| Formula | System | Method | Remark | Mean initial-state As 3d binding-energy shift (relative to the mean line inside the GaAs) [eV] | Lowest initial-state As 3d binding-energy shift (relative to the mean line inside the GaAs) [eV] | Highest initial-state As 3d binding-energy shift (relative to the mean line inside the GaAs) [eV] |
|---|---|---|---|---|---|---|
| HfO2 film on the Ga-terminated GaAs(001) substrate | model's 40 As atoms bonded to four Ga in the GaAs in a stack | PBEsol on HSE06 geometries | atoms' shifts narrowly missed their lab check; one small model of the interface | -0.04 | -0.33 | 0.06 |